Calculated properties

rev-vdW-DF2 gives AlHF2 adsorbed on RuAl(110) exposing both Al and Ru atoms (remark: this method missed its lab check on binding energies) a harmonic free energy of adsorption at 10 Pa (200 °C) of -1.43 eV, a harmonic free energy of adsorption at 10 Pa (300 °C) of -1.17 eV and a harmonic free energy of adsorption at 10 Pa (400 °C) of -0.92 eV.

r2SCAN+rVV10//rev-vdW-DF2 predicts that Ir(EtCp)(cod) adsorbed on Ir(100) (cod: 1,5-cyclooctadiene) (remark: the same calculation in rev-vdW-DF2 missed its lab check on binding energies) has a harmonic free energy of adsorption at 10 Pa (200 °C) of -0.84 eV, a harmonic free energy of adsorption at 10 Pa (300 °C) of -0.55 eV and a harmonic free energy of adsorption at 10 Pa (400 °C) of -0.26 eV.

RPBE//rev-vdW-DF2 predicts that the Rh(CH2CHCH2)(CO)2/Rh(100) adsorption system (remark: the same calculation in rev-vdW-DF2 missed its lab check on binding energies) has a harmonic free energy of adsorption at 10 Pa (200 °C) of -0.31 eV, a harmonic free energy of adsorption at 10 Pa (300 °C) of 0.00 eV and a harmonic free energy of adsorption at 10 Pa (400 °C) of 0.29 eV.

optB88-vdW//rev-vdW-DF2 gives adsorbed MoO2I on the Mo–Si-terminated t-MoSi2(110) surface (t = tetragonal) (remark: the same calculation in rev-vdW-DF2 missed its lab check on binding energies) a harmonic free energy of adsorption at 10 Pa (200 °C) of -3.38 eV, a harmonic free energy of adsorption at 10 Pa (300 °C) of -3.08 eV and a harmonic free energy of adsorption at 10 Pa (400 °C) of -2.78 eV.

r2SCAN+rVV10//rev-vdW-DF2 predicts that Hacac adsorbed on Co/Si-terminated CoSi2(110) (Hacac: acetylacetone (enol)) (remark: the same calculation in rev-vdW-DF2 missed its lab check on binding energies) has a harmonic free energy of adsorption at 10 Pa (200 °C) of -0.35 eV, a harmonic free energy of adsorption at 10 Pa (300 °C) of -0.02 eV and a harmonic free energy of adsorption at 10 Pa (400 °C) of 0.31 eV.

optB88-vdW//rev-vdW-DF2 predicts that adsorbed CH3I on Al-terminated Ni2Al3(10-11) (remark: the same calculation in rev-vdW-DF2 missed its lab check on binding energies) has a harmonic free energy of adsorption at 10 Pa (200 °C) of 0.35 eV, a harmonic free energy of adsorption at 10 Pa (300 °C) of 0.56 eV and a harmonic free energy of adsorption at 10 Pa (400 °C) of 0.77 eV.

rev-vdW-DF2 predicts that P(CH3)3 on Al/Cu-terminated η2-CuAl(001) (axis setting b < c < a) (remark: this method missed its lab check on binding energies) has a harmonic free energy of adsorption at 10 Pa (200 °C) of -0.13 eV, a harmonic free energy of adsorption at 10 Pa (300 °C) of 0.12 eV and a harmonic free energy of adsorption at 10 Pa (400 °C) of 0.36 eV.

r2SCAN+rVV10//rev-vdW-DF2 gives adsorbed CH2CCHCCH on Al-terminated NiAl(100) (remark: the same calculation in rev-vdW-DF2 missed its lab check on binding energies) a harmonic free energy of adsorption at 10 Pa (200 °C) of -3.31 eV, a harmonic free energy of adsorption at 10 Pa (300 °C) of -2.99 eV and a harmonic free energy of adsorption at 10 Pa (400 °C) of -2.66 eV.

optB88-vdW//rev-vdW-DF2 gives the CH3I/Pt(111) adsorption system (remark: the same calculation in rev-vdW-DF2 missed its lab check on binding energies) a harmonic free energy of adsorption at 10 Pa (200 °C) of 0.07 eV, a harmonic free energy of adsorption at 10 Pa (300 °C) of 0.29 eV and a harmonic free energy of adsorption at 10 Pa (400 °C) of 0.52 eV.

rev-vdW-DF2 predicts that Al(CH3)I2 on θ-CuAl2(101), Al/Cu termination (remark: this method missed its lab check on binding energies; some starts fell apart, so it may be short-lived) has a harmonic free energy of adsorption at 10 Pa (200 °C) of -0.33 eV, a harmonic free energy of adsorption at 10 Pa (300 °C) of -0.06 eV and a harmonic free energy of adsorption at 10 Pa (400 °C) of 0.21 eV.

optB88-vdW//rev-vdW-DF2 gives Ti(N(CH3)2)4 adsorbed on Ti5Si3(0001) with Si/Ti termination (remark: the same calculation in rev-vdW-DF2 missed its lab check on binding energies) a harmonic free energy of adsorption at 10 Pa (200 °C) of -1.44 eV, a harmonic free energy of adsorption at 10 Pa (300 °C) of -1.06 eV and a harmonic free energy of adsorption at 10 Pa (400 °C) of -0.68 eV.

optB88-vdW//rev-vdW-DF2 predicts that SiBrI3 adsorbed on Si-terminated ZrSi2(021) (axes c < a < b) (remark: the same calculation in rev-vdW-DF2 missed its lab check on binding energies; an adsorbed state has a lower form, perhaps behind a barrier; some starts fell apart, so it may be short-lived) has a harmonic free energy of adsorption at 10 Pa (200 °C) of 0.28 eV, a harmonic free energy of adsorption at 10 Pa (300 °C) of 0.53 eV and a harmonic free energy of adsorption at 10 Pa (400 °C) of 0.78 eV.

rev-vdW-DF2 predicts that SiH3N(C(CH3)(NCH(CH3)2))(CH(CH3)2)/Cu(111) (remark: this method missed its lab check on binding energies; a lower, chelated state may have been missed) has a harmonic free energy of adsorption at 10 Pa (200 °C) of 0.57 eV, a harmonic free energy of adsorption at 10 Pa (300 °C) of 0.88 eV and a harmonic free energy of adsorption at 10 Pa (400 °C) of 1.19 eV.

RPBE//rev-vdW-DF2 predicts that AlBr2Cl adsorbed on Al-terminated D023-ZrAl3(110) (remark: the same calculation in rev-vdW-DF2 missed its lab check on binding energies) has a harmonic free energy of adsorption at 10 Pa (200 °C) of -0.09 eV, a harmonic free energy of adsorption at 10 Pa (300 °C) of 0.17 eV and a harmonic free energy of adsorption at 10 Pa (400 °C) of 0.43 eV.

optB88-vdW//rev-vdW-DF2 gives CH3I on Si-terminated HfSi(210) (b < c < a setting) (remark: the same calculation in rev-vdW-DF2 missed its lab check on binding energies) a harmonic free energy of adsorption at 10 Pa (200 °C) of 0.11 eV, a harmonic free energy of adsorption at 10 Pa (300 °C) of 0.33 eV and a harmonic free energy of adsorption at 10 Pa (400 °C) of 0.55 eV.